HISS run on interstitial H in amorphous Sn-Zn oxide (Sn:Zn = 1:1), mean over sites, Fermi level at the conduction band minimum, against ½H2 (remark: a learned potential made the glass; not checked against measurements) finished: ΔEf (charge +1) = -0.57 eV, formation energy in charge state -1 (hydride configurations only for charge -1) = 0.82 eV
rev-vdW-DF2 run on Al(N(CH3)2)3I adsorbed on Al/Cu-terminated η2-CuAl(001) (axes b < c < a) finished: Bader charge on the adsorbate (net) = -1.11 e, ΔWF on adsorption, 1.48 nm² per adsorbate = -0.34 eV, highest harmonic vibrational frequency of the adsorbate = 3062 cm-1
LAK with a full core hole on r2SCAN geometries run on amorphous In-Zn oxide (In:Zn = 1:5), O atom (neighbours Zn at 1.94 Å (which has 4 O), Zn at 1.94 Å (4 O), Zn at 2.10 Å (5 O), In at 2.23 Å (6 O)), defect-free, quenched sample 3, 1 eV broadening, energy scale calibrated to ZnO's measured peak (remark: such values missed their lab check; a learned potential made the glass) finished: onset energy of the oxygen K-edge NEXAFS spectrum at the 0.25 Mb level = 532.00 eV, O K-edge absorption centroid position in the 528–548 eV window = 538.46 eV, energy of the 1st of 3 peaks in the oxygen K-edge X-ray absorption spectrum = 534.5 eV, O K-edge XAS peak position (peak 2 of 3) = 537.7 eV, O K-edge absorption peak energy (3rd of 3 peaks) = 543.6 eV
DD-r2SCAN run on 4H-SiC [P63mc], Be on Si's site next to P on C's site, in its lowest form at each charge (remark: not checked against measurements) finished: acceptor ionization energy (0/-1) = 0.90 eV, pressure coefficient of the (0/-1) charge transition level with respect to the valence band edge = 9 meV/GPa, pressure derivative of the (0/-1) level depth below the conduction-band minimum = -6 meV/GPa
r2SCAN+rVV10 run on vacancy-compensated Sr-doped Hf₀.₅Zr₀.₅O₂ in the antipolar Pbca structure, 3.12% Sr on cation sites, 1.56% V_O on O sites, clamped to the polar phase's (111) plane at -3% biaxial strain, in its own lowest orientation, one quasi-random Zr16Hf15SrO63 cell finished: effective number of nearest neighbors of Sr = 6.0, mean interatomic distance from Sr to its bonded neighbors = 2.437 Å, effective number of nearest neighbors of Hf = 6.7, mean interatomic distance from Hf to its bonded neighbors = 2.107 Å, effective number of nearest neighbors of Zr = 6.7, mean interatomic distance from Zr to its bonded neighbors = 2.127 Å
HISS run on O vacancy decorated with NH near the interface of amorphous Al₂O₃ on amorphous InGaZnO₄, 0.2 Å into the amorphous InGaZnO4 from interface 1 (remark: one site in one model; a metastable level in HSE06; the passivant doesn't stay bonded at the defect; includes a wider rearrangement of the stack; an unsure charge correction; the same calculation in HSE06 missed its lab check) finished: defect level (+5/+4) above EV of a-InGaZnO₄ = 2.29 eV
r2SCAN-D4//ωB97X-D3(BJ) run on F + SiH(CH₃)₃ → HF + Si(CH₃)₃ (abstraction, gas phase) finished: enthalpy change from reactants to products at 298 K = -178.2 kJ mol⁻¹
r2SCAN + T-matrix and Boltzmann transport run on β-Si3N4 [P63/m], As on Si's site, charge -3, As relaxed off the site, like an interstitial beside a vacancy, no free-carrier scattering, 1e20 defects/cm³ (remark: this method missed its lab check on dopants that give free carriers; the defect's scattering is probably a little low; this method makes the pure crystal's conductivity far too high) finished: mean inverse phonon lifetime at 2 THz from defect-induced force-constant changes alone = 1.1 ns⁻¹, mean inverse phonon lifetime at 3 THz from defect-induced force-constant changes alone = 13 ns⁻¹, mean inverse phonon lifetime at 4 THz from defect-induced force-constant changes alone = 45 ns⁻¹, mean inverse phonon lifetime at 6 THz from defect-induced force-constant changes alone = 200 ns⁻¹, mean inverse phonon lifetime at 8 THz from defect-induced force-constant changes alone = 220 ns⁻¹, mean inverse phonon lifetime at 12 THz from defect-induced force-constant changes alone = 210 ns⁻¹
r2SCAN on r2SCAN+rVV10 geometries run on α-cristobalite SiO₂(101) surface with 4.9 single silanol groups per nm², intact adsorbed Sb(OEt)3, coverage 0.61 per nm² finished: vacuum level (VL) shift due to the adsorbate, referenced to the adsorbate-free surface = -0.38 eV
DFT (r2SCAN) run on amorphous In-Ga oxide (In:Ga = 1:1), O atom (bonded to 2 In and 2 Ga at 1.84 to 2.53 Å), defect-free, quenched sample 7 (remark: such values missed their lab check; a learned potential made the glass) finished: ¹⁷O QCC (C_Q) = -3.67 MHz, electric field gradient asymmetry parameter = 0.68
DFT (r2SCAN) run on amorphous In-Ga-O with In:Ga = 1:5, O atom (bonded to 3 Ga; 2.63 Å from the defect) at interstitial H (charge -1; as H on metal; nearest metals Ga at 1.6 Å, Ga at 2.1 Å, In at 2.9 Å, Ga at 3.0 Å and Ga at 3.0 Å) (remark: not checked against measurements; a learned potential made the glass; usually not the lowest form at this charge; without the cell's charged background, about 0.2 eV higher per unit of positive charge; with the core hole its sign may differ) finished: initial-state O 1s core-level shift (CLS) from the mean O binding energy in the defect-free film = 0.27 eV, initial-state O 1s core-level binding energy shift relative to the same atom in the defect-free structure = -0.03 eV
RPBE//rev-vdW-DF2 run on the reaction AlH2(Me-amd)* → AlH2* + Me-amd* on Al-terminated Ni2Al3(10-11), Me-amd: N,N'-dimethylacetamidinate (remark: the barrier may be far too high, as the path may not begin at the reactant's lowest pose; no saddle, as the path falls straight to the products) finished: proposed-path barrier height above the adsorbed initial state = 0.09 eV, energy of the highest point on the proposed path relative to the gas-phase reactant = -1.14 eV
DFT (r2SCAN) run on amorphous InGaZnO_x (In/Ga/Zn molar ratio 3/2/1), O atom (bonded to 1 In and 2 Ga at 1.86 to 2.27 Å), defect-free, quenched sample 8 (remark: such values missed their lab check; a learned potential made the glass) finished: ¹⁷O QCC (C_Q) = 5.34 MHz, electric field gradient asymmetry parameter = 0.57
ωB97X-D3(BJ) run on transition state of the gas-phase ligand exchange Ni(acac)2 + Al(CH3)3 → Ni(acac)(CH3) + Al(acac)(CH3)2, triplet path, step 2 of 2; acac: acetylacetonate finished: distance between the Al and O atoms that become bonded in the reaction = 1.88 Å, Al–O Mayer BO (bond made in the reaction) = 0.53
rev-vdW-DF2 run on amorphous HfO2 with 6.7 OH per nm², band of the Hf-O stretch of OH bonded to two Hf (one mode per cell) at the reacting site before the step O-H* + O-HfCl3* → (O)2HfCl2* + HCl (earlier: HfCl4 binds at O-H and loses Cl as HCl), 1.2 nm² cell (remark: one small patch, and a learned potential made the glass) finished: d_avg of the bonds involved in the stretching mode = 2.112 Å
r2SCAN+rVV10 run on Cd adatom on free-standing O-doped 1H-MoSe₂ monolayer (one upper-face Se replaced by O), where it lands from above (remark: this method missed its lab check) finished: z coordinate relative to the sheet's mid-plane = 3.63 Å